DFT results

crystal	case	method	remark	reaction threshold energy from thermochemistry at 0 K [eV]
ClF⁺ + F + 2e⁻ channel in electron ionization of gaseous ClF<sub>2</sub>	-	r2SCAN-D4//ωB97X-D3(BJ)	not checked against measurements	13.69
polar dissociation of an isolated IrO(OH)<sub>2</sub> molecule to Ir(OH)<sub>2</sub>⁺ and O⁻ by electron impact	-	r2SCAN-D4//ωB97X-D3(BJ)	not checked against measurements; includes a large, rough spin-orbit shift	12.28
SiF<sub>3</sub>⁺ + OH⁻ channel in the electron-impact ion-pair dissociation of gas-phase SiF<sub>3</sub>(OH)	-	r2SCAN-D4//ωB97X-D3(BJ)	not checked against measurements	13.33
gas-phase dissociative electron attachment e⁻ + Sn(CH2SiMe3)Cl3 → SnCl3⁻ + CH2SiMe3	-	r2SCAN-D4//ωB97X-D3(BJ)	not checked against measurements	-1.27
the gas-phase dissociative ionization e⁻ + SiMe3Cl → SiMe2Cl + CH3⁺ + 2 e⁻	-	CCSD(T)//ωB97X-D3(BJ)	not checked against measurements	13.77
BF(OH<sub>2</sub>)⁺ + F + 2e⁻ channel in electron ionization of gaseous BF<sub>2</sub>(OH<sub>2</sub>)	-	B2GP-PLYP-D3(BJ)//ωB97X-D3(BJ)	not checked against measurements	12.93
gas-phase dissociative ionization e⁻ + BCl2(StBu) → BCl2 + StBu⁺ (rearranged) + 2 e⁻	-	B2GP-PLYP-D3(BJ)//ωB97X-D3(BJ)	not checked against measurements	10.72
the gas-phase dissociative ionization e⁻ + FeO → Fe⁺ + O + 2 e⁻	-	PBE0-D3(BJ)//ωB97X-D3(BJ)	not checked against measurements; the double hybrid and the other functionals disagree; a ground state's spin is unsure	11.79
dissociative attachment of a free electron to MoCl<sub>3</sub>Br (gas phase, products MoCl<sub>3</sub>⁻ and Br)	-	B2GP-PLYP-D3(BJ)//ωB97X-D3(BJ)	not checked against measurements	0.56
the gas-phase dissociative ionization e⁻ + GaMe(NiPr2) → GaMe + NiPr2⁺ (rearranged) + 2 e⁻	-	B2GP-PLYP-D3(BJ)//ωB97X-D3(BJ)	not checked against measurements	6.65
the gas-phase dissociative electron attachment e⁻ + TiHF3 → TiF3⁻ + H	-	PBE0-D3(BJ)//ωB97X-D3(BJ)	not checked against measurements	1.37
gas-phase dissociative ionization e⁻ + PdCp(NH2) → Pd(NH2) + Cp⁺ + 2 e⁻	-	PBE0-D3(BJ)//ωB97X-D3(BJ)	not checked against measurements	10.46
reaction CF<sub>3</sub>COOH(g) + e⁻ → CF<sub>3</sub>⁺(g) + HOCO(g) + 2e⁻	parent molecule: trifluoroacetic acid	PBE0-D3(BJ)//ωB97X-D3(BJ)	-	12.79
the gas-phase dissociative electron attachment e⁻ + NMe2Pr → (CH3)2NCH2CH2 + CH3⁻	parent molecule: N,N-dimethylpropylamine	PBE0-D3(BJ)//ωB97X-D3(BJ)	not checked against measurements	3.74
dissociative attachment of a free electron to TiOCl<sub>2</sub> (gas phase, products TiOCl⁻ and Cl)	-	r2SCAN-D4//ωB97X-D3(BJ)	not checked against measurements	3.15
formation of rearranged OAc⁺ from Pd(OAc) by electron impact in the gas phase (other products: Pd + 2e⁻)	-	PBE0-D3(BJ)//ωB97X-D3(BJ)	not checked against measurements	10.67